First-principles data

Calculations on an O vacancy (charge +1; the missing O was bonded to 2 In and 2 Zn; nearest metals In at 1.8 Å, In at 2.1 Å, Zn at 2.2 Å, Zn at 2.3 Å and Ga at 3.4 Å) in amorphous InGaZnO4 of low density (5.24 g/cm³) with DFT-HSE06 (remark: not checked against measurements; a learned potential made the glass) yield an energy relative to the mean of the two neighbouring charge states (positive if this form is never stable) of 0.61 eV. Calculations on an O vacancy (charge +1; the missing O was bonded to 1 Ga and 2 Zn; nearest metals Zn at 1.6 Å, Ga at 2.0 Å, Zn at 2.2 Å, Ga at 3.2 Å and In at 3.6 Å) in amorphous In-Ga-Zn oxide (In:Ga:Zn = 1:4:1) with DFT-HSE06 (remark: not checked against measurements; a learned potential made the glass) yield an energy relative to the mean of the two neighbouring charge states (positive if this form is never stable) of 0.84 eV.